First-principles data

The reaction O-H* + RuCp2 → O-Ru(C5H5)* + CpH (RuCp2 = bis(cyclopentadienyl)ruthenium) at a full inhibitor layer of bis(dimethylamino)dimethylsilane (bound by SiMe2(NMe2)2 + H* → SiC4H12N* + C2H7N; 0.7 per nm²) on methylated a-SiO2 (SiOCH model) with 2.8 Si-CH3 and 1.4 OH per nm² (1.45 nm² cell, gas at 10 Pa) was studied in transition-state theory on rev-vdW-DF2//r2SCAN+rVV10 (remark: not checked against measurements; one patch of a glass that a learned potential made; the slab may have a lower form; with estimated vibrations), where its log10 of net reaction events per site per second at 150 °C, disregarding competing reactions equals -25.9, its log10 of net reaction events per site per second at 250 °C, disregarding competing reactions equals -20.1 and its log10 of net reaction events per site per second at 350 °C, disregarding competing reactions equals -16.2.

The reaction Ru(C6H6)(chd) → Ru(chd)* + C6H6* (Ru(C6H6)(chd) = (benzene)(1,3-cyclohexadiene)ruthenium) on clean Ru(0001) surface (1.01 nm² cell, gas at 10 Pa) was studied in transition-state theory on optB88-vdW//r2SCAN+rVV10 (remark: r2SCAN+rVV10 missed its lab check on sticking probabilities; a higher saddle may lie on the way; crowded by its periodic images; the adsorbed molecule has a nearly broken bond; the product can fall back, so it assumes a further step that takes 1 s; the saddle covers only part of the step; with estimated vibrations), where its log10 of net reaction events per site per second at 150 °C, disregarding competing reactions equals 3.4, its log10 of net reaction events per site per second at 250 °C, disregarding competing reactions equals 3.9, its log10 of net reaction events per site per second at 350 °C, disregarding competing reactions equals 3.6 and its log10 of net reaction events per site per second at 450 °C, disregarding competing reactions equals 3.4.

Within transition-state theory on r2SCAN+rVV10, the reaction O-[C4H12NSi]* + TiCl4 → O-TiCl3* + [C4H12NSi]Cl* at a full inhibitor layer of bis(dimethylamino)dimethylsilane (bound by SiMe2(NMe2)2 + H* → SiC4H12N* + C2H7N; 2.0 per nm²) on a-TiO2 with an OH site density of 4.1 sites/nm² (1.46 nm² cell, gas at 10 Pa) (remark: not checked against measurements; one patch of a glass that a learned potential made; the product can fall back, so it assumes a further step that takes 1 s; with estimated vibrations) is found to have a log10 of net reaction events per site per second at 150 °C, disregarding competing reactions of -8.1, a log10 of net reaction events per site per second at 250 °C, disregarding competing reactions of -9.2 and a log10 of net reaction events per site per second at 350 °C, disregarding competing reactions of -9.9.

The reaction OH* + phenol → OPh* + H2O on a-Al2O3 with an OH site density of 7.2 sites/nm² (1.11 nm² cell, gas at 10 Pa) was studied in transition-state theory on rev-vdW-DF2//r2SCAN+rVV10 (remark: this method missed its lab check on sticking probabilities; includes a surface proton's move; one patch of a glass that a learned potential made; other bonds change too; the slab has a lower form), where its log10 of net reaction events per site per second at 150 °C, disregarding competing reactions equals 3.0, its log10 of net reaction events per site per second at 250 °C, disregarding competing reactions equals 2.3, its log10 of net reaction events per site per second at 350 °C, disregarding competing reactions equals 1.7 and its log10 of net reaction events per site per second at 450 °C, disregarding competing reactions equals 1.3.